According to transition-state theory on rev-vdW-DF2//r2SCAN+rVV10 (no better than guessing on published processes), the initial uptake of HfCl4 after the inhibitor (dimethylamino)trimethylsilane (100 Pa; a full layer wherever it stays) on bare Pt(111) versus amorphous SiO2 with 4.1 OH per nm² (precursor at 10 Pa) (remark: this method missed its lab check on sticking probabilities; first steps on ideal surfaces, not a film's selectivity; one patch of a glass that a learned potential made; the limits are for a further step that takes 1 s or no time; the slab has a lower form; this approach missed its lab check on selectivity; uptake on Pt(111) is rough; uptake on SiO2 may be too high) has a lower limit of log10 of the uptake rate on Pt(111) over that on SiO2 (150 °C) of 8.8, a lower limit of log10 of the uptake rate on Pt(111) over that on SiO2 (250 °C) of 5.0, a upper limit of log10 of the uptake rate on Pt(111) over that on SiO2 (150 °C) of 11.2 and a upper limit of log10 of the uptake rate on Pt(111) over that on SiO2 (250 °C) of 9.1.